Computed values

rock salt InN in Fm-3m, (001) surface plane, thickness t = 9.4 Å by GGA-PBE (remark: doubtful) → electronic density of states near the Fermi level (within about 0.2 eV) 0.082 states/eV per atom
4H-SnS2 in P63mc, P substituting for S (site 2 of 2), 1 in 16 by PBE+D3(BJ) (remark: doubtful) → M_tot per cell 0.904 Bohr magnetons
orthorhombic MgSiN2, neutral Si vacancy, pure-element reservoirs, 32-atom supercell by GGA-PBEsol → defect formation enthalpy ΔH_f 12.1 eV
Pb2SSe in C2/m, (010) surface plane, thickness t = 8.4 Å by LDA → E_vac − E_CBM 3.8 eV